Simulation summary

At the the learned potential PET-MAD, at its own relaxed structure and not DFT's level, IrPt2B2 [P63/mmc] shows a mean atomic volume of the MLFF-optimized structure of 12.00 Å3/atom, an E_f (MLIP energies, MLIP-relaxed geometries) of -0.218 eV atom⁻¹ and a machine-learned force field energy above the hull of competing phases at MLFF-optimised geometries of 65 meV atom⁻¹. According to the learned potential PET-MAD, at its own relaxed structure and not DFT's, Ag3Cd2 [P-3m1] has a mean atomic volume of the MLFF-optimized structure of 18.71 Å3/atom, an E_f (MLIP energies, MLIP-relaxed geometries) of -0.016 eV atom⁻¹ and a machine-learned force field energy above the hull of competing phases at MLFF-optimised geometries of 46 meV atom⁻¹. According to the learned potential PET-MAD, at its own relaxed structure and not DFT's, W2AgN3 [P63mc, No. 186] has a mean atomic volume of the MLFF-optimized structure of 11.35 Å3/atom, an E_f (MLIP energies, MLIP-relaxed geometries) of -0.252 eV atom⁻¹ and a machine-learned force field energy above the hull of competing phases at MLFF-optimised geometries of 156 meV atom⁻¹. At the the learned potential PET-MAD, at its own relaxed structure and not DFT's level, Be2Pd2Mg [I4/mmm, No. 139] shows a mean atomic volume of the MLFF-optimized structure of 13.24 Å3/atom, an E_f (MLIP energies, MLIP-relaxed geometries) of -0.347 eV atom⁻¹ and a machine-learned force field energy above the hull of competing phases at MLFF-optimised geometries of 224 meV atom⁻¹. At the the learned potential PET-MAD, at its own relaxed structure and not DFT's level, CaLa2O4 [Pbam] shows a mean atomic volume of the MLFF-optimized structure of 15.87 Å3/atom, an E_f (MLIP energies, MLIP-relaxed geometries) of -3.484 eV atom⁻¹ and a machine-learned force field energy above the hull of competing phases at MLFF-optimised geometries of 70 meV atom⁻¹. At the the learned potential PET-MAD, at its own relaxed structure and not DFT's level, Th3Ba2N4 [P63mc, No. 186] shows a mean atomic volume of the MLFF-optimized structure of 21.63 Å3/atom, an E_f (MLIP energies, MLIP-relaxed geometries) of -1.375 eV atom⁻¹ and a machine-learned force field energy above the hull of competing phases at MLFF-optimised geometries of 73 meV atom⁻¹. According to the learned potential PET-MAD, at its own relaxed structure and not DFT's, ZnPdZr [Pnma, No. 62] has a mean atomic volume of the MLFF-optimized structure of 16.81 Å3/atom, an E_f (MLIP energies, MLIP-relaxed geometries) of -0.609 eV atom⁻¹ and a machine-learned force field energy above the hull of competing phases at MLFF-optimised geometries of -14 meV atom⁻¹. According to the learned potential PET-MAD, at its own relaxed structure and not DFT's, RuZrSe [P4/nmm, No. 129] has a mean atomic volume of the MLFF-optimized structure of 19.00 Å3/atom, an E_f (MLIP energies, MLIP-relaxed geometries) of -0.747 eV atom⁻¹ and a machine-learned force field energy above the hull of competing phases at MLFF-optimised geometries of 313 meV atom⁻¹. At the the learned potential PET-MAD, at its own relaxed structure and not DFT's level, ScCa3Ge4 [Pm, No. 6] shows a mean atomic volume of the MLFF-optimized structure of 23.12 Å3/atom, an E_f (MLIP energies, MLIP-relaxed geometries) of -0.744 eV atom⁻¹ and a machine-learned force field energy above the hull of competing phases at MLFF-optimised geometries of 55 meV atom⁻¹.